Computed values

formula & space group & system & theory & remark & conduction band minimum below the vacuum level [eV] \\
\hline
alpha-magnesium dichloride & R$\bar{3}$m, no. 166 & ultrathin sheet, layer count 2 & DFT (LDA) & - & 3.21 \\
orthorhombic Ga$_{2}$TeSe & Pnma, no. 62 & ultrathin sheet, layer number N = 1 & r2SCAN+D3(BJ) & - & 3.74 \\
rhombohedral LuBiO$_{2}$ & R$\bar{3}$m, no. 166 & (11$\bar{2}$0) surface plane, 5.1 Å thick film & hybrid DFT (HSE06) & doubtful & 2.96 \\
rhombohedral In$_{2}$Al$_{2}$BAs$_{5}$ & R3m, no. 160 & (11$\bar{2}$0) surface plane, 4.0 Å thick film & DFT (r2SCAN) & - & 3.70 \\